Simulation summary

the reaction AlH(N(CH3)2)2* → Al(N(CH3)2)2* + H* on Al-terminated γ-TiAl(110)
functional: r2SCAN+rVV10//rev-vdW-DF2
remark: this method puts whole depositions too far uphill; the slab's lower magnetic state isn't used
reaction energy (each species adsorbed separately): -0.36 eV

hydroxylated α-cristobalite SiO2(101) (single silanols, 4.9 OH/nm²), band of the torsion of CH3 bonded to C (one mode per cell) at the reacting site after the step O-H* + Mo(NtBu)2(NMe2)2 → O-Mo(NtBu)2(NMe2)* + HNMe2, in-plane cell area of 1.6 nm²
functional: r2SCAN+rVV10
remark: not checked against measurements; the product may have lower forms
infrared intensity (per cell, field normal to the surface): 0.0 km/mol

vacuum-separated Hf0.5Zr0.5O2 (101) slab containing 3 cation planes and constructed from the tetragonal structure (space group P42/nmc), 3.6 x 3.6 x 5.2 Å reference cell for hkl, interleaved Hf and Zr planes, uncovered surfaces
functional: r2SCAN+rVV10
remark: not checked against measurements; it may have no barrier to the lower form; only metastable
mean bond length of O bound to 3 cations (at the face with the lower vacuum level): 2.23 Å
mean Bader charge of O bound to 3 cations (at the face with the lower vacuum level): -1.34 e
mean bond length of O bound to 4 cations (at the face with the lower vacuum level): 2.20 Å
mean Bader charge of O bound to 4 cations (at the face with the lower vacuum level): -1.34 e

gas-phase reaction Sn(iPr)4 → Sn(iPr)3 + iPr
functional: r2SCAN-D4//PBE0-D3(BJ)
bond dissociation enthalpy at 298 K: 219.0 kJ/mol

a-InGaZnO4 model prepared by cooling at 270 K/ps, O atom (neighbours Ga at 1.95 Å (which has 4 O), Ga at 1.99 Å (5 O), Zn at 2.01 Å (4 O), In at 2.23 Å (5 O)), pristine, quenched model 4, 1 eV broadening, energies calibrated against the measured ZnO peak
functional: r2SCAN with half a core hole
remark: such values missed their lab check; a learned potential made the glass
onset of the O K-edge absorption (where the cross-section reaches 0.25 Mb): 532.22 eV
centroid of the O K-edge absorption (over 528 to 548 eV): 539.18 eV
peak energy of the O K-edge absorption (1st of 4 peaks): 533.8 eV
peak energy of the O K-edge absorption (2nd of 4 peaks): 535.1 eV
peak energy of the O K-edge absorption (3rd of 4 peaks): 538.8 eV
peak energy of the O K-edge absorption (4th of 4 peaks): 545.1 eV

NbSi2 (P6222), Ti on Si's site
functional: RPBE
remark: not checked against measurements
formation energy relative to that of Ti's most stable site (extreme Nb-rich limit, where a native defect costs no energy): 0.00 eV
formation energy relative to that of Ti's most stable site (extreme Si-rich limit, where a native defect costs no energy): 5.35 eV
formation energy relative to that of Ti's most stable site (chemical potentials midway between their two extremes): 2.20 eV

rock-salt TiN(001) / Al-terminated θ-CuAl2(110) junction, layers listed bottom to top, 12:5 commensurate supercell, up to 2.2% strain, close-packed directions misaligned by 16° between successive crystals
functional: r²SCAN
remark: this method missed its lab check; an idealized interface; a lower structure may exist
work of adhesion (between the lower TiN and the upper CuAl2): 1.13 J/m²

*CH2CHOH → *CH2COH + *H over Ir(111)
functional: harmonic transition-state theory on optB88-vdW//rev-vdW-DF2
remark: the same calculation in rev-vdW-DF2 missed its lab check on barriers
log10 of the forward rate constant in s⁻¹ (200 °C): 9.3
log10 of the forward rate constant in s⁻¹ (300 °C): 10.0
log10 of the forward rate constant in s⁻¹ (400 °C): 10.5
log10 of the backward rate constant in s⁻¹ (300 °C, per site at unit coverages): 5.3
log10 of the reaction probability per collision from the gas (300 °C): 0.0

diamond cubic silicon, substitutional gallium atom
functional: r²SCAN
remark: may be far off, from a poor partition
Bader charge of the Ga atom (defect charge 0): 0.16 e
Bader charge of the Ga atom (defect charge -1): 0.16 e

amorphous HfO2 with 6.7 OH per 100 Å² of surface, reaction [C2H5S]* + HfCl4 → Cl* + [C2H5S]HfCl3 at a full inhibitor layer of ethanethiol (bound by EtSH + OH* → C2H5S* + H2O; 3.3 per nm²), less one molecule per cell,, in-plane cell area 1.19 nm², pressure of the gas 10 Pa
functional: transition-state theory on ωB97M-V//r2SCAN+rVV10
remark: not checked against measurements; from a constrained structure, not a true saddle; in the adsorbed product the ligand only bridges to the surface; one patch of a glass that a learned potential made; the true top may be higher; with estimated vibrations
log10 of the net rate per site in s⁻¹, ignoring competing reactions (150 °C): -7.9
log10 of the net rate per site in s⁻¹, ignoring competing reactions (250 °C): -3.1
log10 of the net rate per site in s⁻¹, ignoring competing reactions (350 °C): 0.6

clean Ru(0001) surface, N atom (in C2H6N; bonded to 2 C, and to 2 Ru of the surface) of the adsorbed product of the step Hf(NMe2)4 → Hf(NMe2)3* + NMe2*, adsorbate coverage of 0.99 per nm²
functional: RPBE ΔSCF on r2SCAN+rVV10 geometries
remark: its lab check passed, but had no case like this; the product may have lower forms
core-level N 1s binding energy (from the Fermi level, calibrated to one measured line): 398.49 eV

amorphous 10:1:1 indium-gallium-zinc oxide, O atom (neighbours In at 2.01 Å (which has 5 O), Ga at 2.04 Å (5 O), In at 2.12 Å (6 O), In at 2.20 Å (5 O)), pristine, quenched model 3, 1 eV broadening, energies calibrated against the measured ZnO peak
functional: r2SCAN with half a core hole
remark: such values missed their lab check; a learned potential made the glass
onset of the O K-edge absorption (where the cross-section reaches 0.25 Mb): 531.76 eV
centroid of the O K-edge absorption (over 528 to 548 eV): 539.17 eV
peak energy of the O K-edge absorption (1st of 2 peaks): 533.4 eV
peak energy of the O K-edge absorption (2nd of 2 peaks): 539.5 eV

SiI4 on Si-terminated tetragonal MoSi2(112) with 7.3 preadsorbed Si atoms/nm², in-plane cell area 1.24 nm²
functional: r2SCAN+rVV10//rev-vdW-DF2
remark: the same calculation in rev-vdW-DF2 missed its lab check on clean surfaces; the search may have missed a lower arrangement of the layer
adsorption energy (negative if bound): -0.87 eV

the gas-phase ligand exchange WOF4 + AlH3 → WH(O)F3 + AlH2F
functional: ωB97M-V//ωB97X-D3(BJ)
remark: not checked against measurements
transition-state enthalpy at 298 K (relative to the separated reactants, singlet path, step 2 of 2): -101.5 kJ/mol

gaseous LaMe2, name: dimethyllanthanum
functional: B2GP-PLYP-D3(BJ)//ωB97X-D3(BJ)
remark: not checked against measurements
vertical ionization energy: 5.34 eV
adiabatic ionization energy: 5.23 eV
vertical electron affinity: 0.76 eV
adiabatic electron affinity: 0.81 eV
anion vertical detachment energy: 0.81 eV

breaking of the Si–C bond in SiF3-CH2SiH3 (model cluster for SiC or SiCO) by aqueous HF, 3 additional explicit water molecules, 1 M etchant, associative mechanism
functional: ωB97M-V/C-PCM//B3LYP-D4
remark: this method missed its lab check
Gibbs energy barrier at 25 °C (largest rise from the reactants or any minimum reached first): 147.7 kJ/mol
log10 of the Eyring rate per bond in s⁻¹ (25 °C, 1 mol/L of etchant): -13.1

Co(CH3CH(CH3)NC(CH3)NC(CH3)CH3)(iPr-amd) adsorbed on Co/Si-terminated CoSi(100), iPr-amd: N,N'-diisopropylacetamidinate
functional: rev-vdW-DF2
remark: this method missed its lab check; some starts fell apart, so it may be short-lived
formation energy (against Co(s), CH4(g), NH3(g) and H2(g)): 11.54 eV

bixbyite indium oxide, nickel-on-indium substitution, energetically preferred configuration in each charge state
functional: DD-r2SCAN
remark: the supercell may bias an open shell's anisotropy; not checked against measurements
slope of the formation energy with tensile biaxial strain in the (001) plane (charge -1, Fermi level at the valence band top): 53 meV/%
slope of the formation energy with tensile strain under uniaxial stress along [110] (charge -1, Fermi level at the valence band top, minimum over orientations): 14 meV/%
slope of the formation energy with tensile strain under uniaxial stress along [110] (charge -1, Fermi level at the valence band top, maximum over orientations): 23 meV/%

the gas-phase reaction MoCp2H2 → MoCpH2 + Cp
functional: a collision-limit estimate on r2SCAN-D4//PBE0-D3(BJ)
remark: not checked against measurements; a ground state's spin is unsure
log10 of an upper bound on the high-pressure rate constant in s⁻¹ (200 °C): -28.7
log10 of an upper bound on the high-pressure rate constant in s⁻¹ (300 °C): -19.6
log10 of an upper bound on the high-pressure rate constant in s⁻¹ (400 °C): -13.3

amorphous Al2O3 bearing 7.2 fluorine atoms per square nanometer, C atom (bonded to H and 2 C; one of 3 alike) of intact adsorbed pyridine, adsorbate coverage of 0.90 per nm²
functional: r2SCAN+rVV10
remark: one small patch, and a learned potential made the glass; the surface is metastable, as it has a lower form
bond length C-H: 1.08 Å
shortest bond length C-C: 1.38 Å
longest bond length C-C: 1.39 Å
height above the adsorbate-free surface's top heavy atom: 2.2 Å

pristine TiN(100), reaction pyrrole → C4H4N* + H* (by C-H scission, with the H going to the surface's N), in-plane cell area 1.16 nm², pressure of the gas 10 Pa
functional: transition-state theory on optB88-vdW//r2SCAN+rVV10
remark: r2SCAN+rVV10 missed its lab check on sticking probabilities; its electronic state is in doubt; with estimated vibrations
log10 of the rate constant of the reaction from the adsorbed state in s⁻¹ (250 °C): 1.2

gaseous tetrakis(tert-butoxo)hafnium (Hf(OtBu)4), O atom (bonded to C and Hf; one of 4 alike), isolated molecule
functional: r2SCAN+rVV10
bond length O-C: 1.41 Å
bond length O-Hf: 1.92 Å

OSG (SiCOH) with a Si-CH2-Si to Si-O-Si ratio of 1:3 (Si32C16O48H32 cell), one H2 molecule
functional: PBE0-D3(BJ) on r2SCAN+rVV10 geometries
remark: not checked against measurements; the glass is a bond-switching model
solution energy at the lowest site (from the free gas, negative if bound, median over 5 cells): -0.14 eV

acetylacetone (enol) adsorbed on hydroxylated monoclinic ZrO2(-111), with 4.5 bridging OH per nm², coverage 0.75 per nm², intact
functional: ωB97M-V//r2SCAN+rVV10
remark: not checked against measurements; at best metastable, as a reacted form is lower in r2SCAN+rVV10; a bond of the surface opens
adsorption energy (negative if bound): -1.49 eV